the gas-phase reaction [InBr]2 → 2 InBr; a collision-limit estimate on r2SCAN-D4//PBE0-D3(BJ) (remark: not checked against measurements); common logarithm of an upper bound on the high-pressure-limit rate constant in s⁻¹ at 200 °C 6.9; common logarithm of an upper bound on the high-pressure-limit rate constant in s⁻¹ at 300 °C 8.6; common logarithm of an upper bound on the high-pressure-limit rate constant in s⁻¹ at 400 °C 9.8
gas-phase reaction AlCl2(NEtMe) → AlCl(NEtMe) + Cl; a collision-limit estimate on CCSD(T)//PBE0-D3(BJ) (remark: not checked against measurements); common logarithm of an upper bound on the high-pressure-limit rate constant in s⁻¹ at 200 °C -37.7; common logarithm of an upper bound on the high-pressure-limit rate constant in s⁻¹ at 300 °C -28.2; common logarithm of an upper bound on the high-pressure-limit rate constant in s⁻¹ at 400 °C -21.5
gas-phase reaction ReO3(NH2) → ReO3 + NH2; a collision-limit estimate on CCSD(T)//PBE0-D3(BJ) (remark: not checked against measurements); common logarithm of an upper bound on the high-pressure-limit rate constant in s⁻¹ at 200 °C -23.7; common logarithm of an upper bound on the high-pressure-limit rate constant in s⁻¹ at 300 °C -16.4; common logarithm of an upper bound on the high-pressure-limit rate constant in s⁻¹ at 400 °C -11.4
gas-phase reaction PbH2 → PbH + H; a collision-limit estimate on r2SCAN-D4//PBE0-D3(BJ) (remark: not checked against measurements; spin-orbit coupling is treated only roughly); common logarithm of an upper bound on the high-pressure-limit rate constant in s⁻¹ at 200 °C -6.9; common logarithm of an upper bound on the high-pressure-limit rate constant in s⁻¹ at 300 °C -3.0; common logarithm of an upper bound on the high-pressure-limit rate constant in s⁻¹ at 400 °C -0.2
gas-phase reaction [GaCl2I]2 → 2 GaCl2I; a collision-limit estimate on ωB97M-V//PBE0-D3(BJ) (remark: not checked against measurements); common logarithm of an upper bound on the high-pressure-limit rate constant in s⁻¹ at 200 °C 9.1; common logarithm of an upper bound on the high-pressure-limit rate constant in s⁻¹ at 300 °C 10.9; common logarithm of an upper bound on the high-pressure-limit rate constant in s⁻¹ at 400 °C 12.1
gas-phase reaction PMe2(OEt) → PMe2 + OEt; a collision-limit estimate on ωB97M-V//PBE0-D3(BJ) (remark: not checked against measurements); common logarithm of an upper bound on the high-pressure-limit rate constant in s⁻¹ at 200 °C -19.1; common logarithm of an upper bound on the high-pressure-limit rate constant in s⁻¹ at 300 °C -12.3; common logarithm of an upper bound on the high-pressure-limit rate constant in s⁻¹ at 400 °C -7.5
gas-phase reaction GaMe2(OPh) → GaMe2 + OPh; a collision-limit estimate on PBE0-D3(BJ) (remark: not checked against measurements); common logarithm of an upper bound on the high-pressure-limit rate constant in s⁻¹ at 200 °C -17.2; common logarithm of an upper bound on the high-pressure-limit rate constant in s⁻¹ at 300 °C -10.8; common logarithm of an upper bound on the high-pressure-limit rate constant in s⁻¹ at 400 °C -6.4
gas-phase reaction Ir(tfac)3 → Ir(tfac)2 + tfac, tfac: trifluoroacetylacetonato; a collision-limit estimate on ωB97M(2)//PBE0-D3(BJ) (remark: not checked against measurements); common logarithm of an upper bound on the high-pressure-limit rate constant in s⁻¹ at 200 °C -16.2; common logarithm of an upper bound on the high-pressure-limit rate constant in s⁻¹ at 300 °C -9.5; common logarithm of an upper bound on the high-pressure-limit rate constant in s⁻¹ at 400 °C -4.9
gas-phase reaction ZnH(OMe) → Zn(OMe) + H; a collision-limit estimate on r2SCAN-D4//PBE0-D3(BJ) (remark: not checked against measurements); common logarithm of an upper bound on the high-pressure-limit rate constant in s⁻¹ at 200 °C -19.9; common logarithm of an upper bound on the high-pressure-limit rate constant in s⁻¹ at 300 °C -13.5; common logarithm of an upper bound on the high-pressure-limit rate constant in s⁻¹ at 400 °C -9.0
gas-phase reaction In(NMe2) → In + NMe2; a collision-limit estimate on r2SCAN-D4//PBE0-D3(BJ) (remark: not checked against measurements; spin-orbit coupling is treated only roughly); common logarithm of an upper bound on the high-pressure-limit rate constant in s⁻¹ at 200 °C -8.6; common logarithm of an upper bound on the high-pressure-limit rate constant in s⁻¹ at 300 °C -4.3; common logarithm of an upper bound on the high-pressure-limit rate constant in s⁻¹ at 400 °C -1.2
the gas-phase reaction Si(CH2SiMe3)(OMe)3 → Si(OMe)3 + CH2SiMe3; a collision-limit estimate on ωB97M-V//PBE0-D3(BJ) (remark: not checked against measurements); common logarithm of an upper bound on the high-pressure-limit rate constant in s⁻¹ at 200 °C -25.7; common logarithm of an upper bound on the high-pressure-limit rate constant in s⁻¹ at 300 °C -17.6; common logarithm of an upper bound on the high-pressure-limit rate constant in s⁻¹ at 400 °C -11.9
gas-phase reaction SeCl(NiPr2) → SeCl + NiPr2; a collision-limit estimate on CCSD(T)//PBE0-D3(BJ) (remark: not checked against measurements); common logarithm of an upper bound on the high-pressure-limit rate constant in s⁻¹ at 200 °C -6.6; common logarithm of an upper bound on the high-pressure-limit rate constant in s⁻¹ at 300 °C -2.1; common logarithm of an upper bound on the high-pressure-limit rate constant in s⁻¹ at 400 °C 1.0
gas-phase reaction SiH3(SiMe3) → SiH3 + SiMe3; a collision-limit estimate on ωB97M-V//PBE0-D3(BJ) (remark: not checked against measurements); common logarithm of an upper bound on the high-pressure-limit rate constant in s⁻¹ at 200 °C -18.3; common logarithm of an upper bound on the high-pressure-limit rate constant in s⁻¹ at 300 °C -11.9; common logarithm of an upper bound on the high-pressure-limit rate constant in s⁻¹ at 400 °C -7.5
gas-phase reaction InH2(OEt) → InH(OEt) + H; a collision-limit estimate on PBE0-D3(BJ) (remark: not checked against measurements); common logarithm of an upper bound on the high-pressure-limit rate constant in s⁻¹ at 200 °C -14.1; common logarithm of an upper bound on the high-pressure-limit rate constant in s⁻¹ at 300 °C -8.7; common logarithm of an upper bound on the high-pressure-limit rate constant in s⁻¹ at 400 °C -5.0
the gas-phase reaction Y(acac)3 → Y(acac)2 + acac, acac: acetylacetonato; a collision-limit estimate on ωB97M-V//PBE0-D3(BJ) (remark: not checked against measurements; the functionals disagree widely); common logarithm of an upper bound on the high-pressure-limit rate constant in s⁻¹ at 200 °C -39.7; common logarithm of an upper bound on the high-pressure-limit rate constant in s⁻¹ at 300 °C -29.1; common logarithm of an upper bound on the high-pressure-limit rate constant in s⁻¹ at 400 °C -21.7
gas-phase reaction NbHF4 → NbF4 + H; a collision-limit estimate on CCSD(T)//PBE0-D3(BJ) (remark: not checked against measurements); common logarithm of an upper bound on the high-pressure-limit rate constant in s⁻¹ at 200 °C -9.1; common logarithm of an upper bound on the high-pressure-limit rate constant in s⁻¹ at 300 °C -4.6; common logarithm of an upper bound on the high-pressure-limit rate constant in s⁻¹ at 400 °C -1.4
gas-phase reaction AlMe2(OMe) → AlMe(OMe) + Me; a collision-limit estimate on r2SCAN-D4//PBE0-D3(BJ) (remark: not checked against measurements); common logarithm of an upper bound on the high-pressure-limit rate constant in s⁻¹ at 200 °C -17.3; common logarithm of an upper bound on the high-pressure-limit rate constant in s⁻¹ at 300 °C -11.2; common logarithm of an upper bound on the high-pressure-limit rate constant in s⁻¹ at 400 °C -6.9
gas-phase reaction Fe(PF3)3 → Fe(PF3)2 + PF3; a collision-limit estimate on CCSD(T)//PBE0-D3(BJ) (remark: not checked against measurements; the program warned about an electronic state); common logarithm of an upper bound on the high-pressure-limit rate constant in s⁻¹ at 200 °C 0.9; common logarithm of an upper bound on the high-pressure-limit rate constant in s⁻¹ at 300 °C 4.1; common logarithm of an upper bound on the high-pressure-limit rate constant in s⁻¹ at 400 °C 6.4
gas-phase reaction BBr3 → BBr2 + Br; a collision-limit estimate on CCSD(T)//PBE0-D3(BJ) (remark: not checked against measurements); common logarithm of an upper bound on the high-pressure-limit rate constant in s⁻¹ at 200 °C -27.9; common logarithm of an upper bound on the high-pressure-limit rate constant in s⁻¹ at 300 °C -20.1; common logarithm of an upper bound on the high-pressure-limit rate constant in s⁻¹ at 400 °C -14.5
gas-phase reaction GaCl2 → GaCl + Cl; a collision-limit estimate on PBE0-D3(BJ) (remark: not checked against measurements); common logarithm of an upper bound on the high-pressure-limit rate constant in s⁻¹ at 200 °C -7.4; common logarithm of an upper bound on the high-pressure-limit rate constant in s⁻¹ at 300 °C -3.5; common logarithm of an upper bound on the high-pressure-limit rate constant in s⁻¹ at 400 °C -0.7
the gas-phase reaction GaMe(NMe2)2 → Ga(NMe2)2 + Me; a collision-limit estimate on CCSD(T)//PBE0-D3(BJ) (remark: not checked against measurements); common logarithm of an upper bound on the high-pressure-limit rate constant in s⁻¹ at 200 °C -17.9; common logarithm of an upper bound on the high-pressure-limit rate constant in s⁻¹ at 300 °C -11.6; common logarithm of an upper bound on the high-pressure-limit rate constant in s⁻¹ at 400 °C -7.2
gas-phase reaction OsO4 → OsO3 + O; a collision-limit estimate on PBE0-D3(BJ) (remark: not checked against measurements); common logarithm of an upper bound on the high-pressure-limit rate constant in s⁻¹ at 200 °C -29.2; common logarithm of an upper bound on the high-pressure-limit rate constant in s⁻¹ at 300 °C -20.9; common logarithm of an upper bound on the high-pressure-limit rate constant in s⁻¹ at 400 °C -15.1
gas-phase reaction PbBr2 → PbBr + Br; a collision-limit estimate on CCSD(T)//PBE0-D3(BJ) (remark: not checked against measurements; spin-orbit coupling is treated only roughly); common logarithm of an upper bound on the high-pressure-limit rate constant in s⁻¹ at 200 °C -14.5; common logarithm of an upper bound on the high-pressure-limit rate constant in s⁻¹ at 300 °C -9.2; common logarithm of an upper bound on the high-pressure-limit rate constant in s⁻¹ at 400 °C -5.5
gas-phase reaction Ga(OMe)3 → Ga(OMe)2 + OMe; a collision-limit estimate on r2SCAN-D4//PBE0-D3(BJ) (remark: not checked against measurements); common logarithm of an upper bound on the high-pressure-limit rate constant in s⁻¹ at 200 °C -17.4; common logarithm of an upper bound on the high-pressure-limit rate constant in s⁻¹ at 300 °C -11.0; common logarithm of an upper bound on the high-pressure-limit rate constant in s⁻¹ at 400 °C -6.5
gas-phase reaction PHCl2 → PCl2 + H; a collision-limit estimate on PBE0-D3(BJ) (remark: not checked against measurements); common logarithm of an upper bound on the high-pressure-limit rate constant in s⁻¹ at 200 °C -15.3; common logarithm of an upper bound on the high-pressure-limit rate constant in s⁻¹ at 300 °C -9.8; common logarithm of an upper bound on the high-pressure-limit rate constant in s⁻¹ at 400 °C -5.8
gas-phase reaction VBr3 → VBr2 + Br; a collision-limit estimate on ωB97M-V//PBE0-D3(BJ) (remark: not checked against measurements; the program warned about an electronic state); common logarithm of an upper bound on the high-pressure-limit rate constant in s⁻¹ at 200 °C -12.3; common logarithm of an upper bound on the high-pressure-limit rate constant in s⁻¹ at 300 °C -7.4; common logarithm of an upper bound on the high-pressure-limit rate constant in s⁻¹ at 400 °C -4.0
the gas-phase reaction Zn(vinyl)Cl → ZnCl + vinyl; a collision-limit estimate on ωB97M-V//PBE0-D3(BJ) (remark: not checked against measurements); common logarithm of an upper bound on the high-pressure-limit rate constant in s⁻¹ at 200 °C -19.4; common logarithm of an upper bound on the high-pressure-limit rate constant in s⁻¹ at 300 °C -12.8; common logarithm of an upper bound on the high-pressure-limit rate constant in s⁻¹ at 400 °C -8.2
gas-phase reaction TaMeCl4 → TaMeCl3 + Cl; a collision-limit estimate on ωB97M-V//PBE0-D3(BJ) (remark: not checked against measurements); common logarithm of an upper bound on the high-pressure-limit rate constant in s⁻¹ at 200 °C -22.7; common logarithm of an upper bound on the high-pressure-limit rate constant in s⁻¹ at 300 °C -15.6; common logarithm of an upper bound on the high-pressure-limit rate constant in s⁻¹ at 400 °C -10.7
gas-phase reaction GaMe2(OtBu) → GaMe(OtBu) + Me; a collision-limit estimate on PBE0-D3(BJ) (remark: not checked against measurements); common logarithm of an upper bound on the high-pressure-limit rate constant in s⁻¹ at 200 °C -14.6; common logarithm of an upper bound on the high-pressure-limit rate constant in s⁻¹ at 300 °C -8.8; common logarithm of an upper bound on the high-pressure-limit rate constant in s⁻¹ at 400 °C -4.8
the gas-phase reaction SiF3(NMe2) → SiF3 + NMe2; a collision-limit estimate on CCSD(T)//PBE0-D3(BJ) (remark: not checked against measurements); common logarithm of an upper bound on the high-pressure-limit rate constant in s⁻¹ at 200 °C -29.9; common logarithm of an upper bound on the high-pressure-limit rate constant in s⁻¹ at 300 °C -21.3; common logarithm of an upper bound on the high-pressure-limit rate constant in s⁻¹ at 400 °C -15.3
gas-phase reaction Sn(NMe2)(OH)3 → Sn(NMe2)(OH)2 + OH; a collision-limit estimate on CCSD(T)//PBE0-D3(BJ) (remark: not checked against measurements; the program warned about an electronic state); common logarithm of an upper bound on the high-pressure-limit rate constant in s⁻¹ at 200 °C -27.1; common logarithm of an upper bound on the high-pressure-limit rate constant in s⁻¹ at 300 °C -19.2; common logarithm of an upper bound on the high-pressure-limit rate constant in s⁻¹ at 400 °C -13.7
gas-phase reaction [La(vinyl)3]2 → 2 La(vinyl)3; a collision-limit estimate on ωB97M-V//PBE0-D3(BJ) (remark: not checked against measurements); common logarithm of an upper bound on the high-pressure-limit rate constant in s⁻¹ at 200 °C -1.1; common logarithm of an upper bound on the high-pressure-limit rate constant in s⁻¹ at 300 °C 2.6; common logarithm of an upper bound on the high-pressure-limit rate constant in s⁻¹ at 400 °C 5.1